Simulation summary

PBEsol predicts that rhombohedral ordered Cd0.2Zn0.8S (space group R3m, no. 160) ([0001]–[11-20] shear strain: +1.8%) (remark: without LO-TO splitting) has a top zone-centre optical mode of 343 cm-1.

r²SCAN gives tetragonal Zn4LaCd (space group P4/mmm, no. 123) (remark: without LO-TO splitting) a top zone-centre optical mode of 150 cm-1.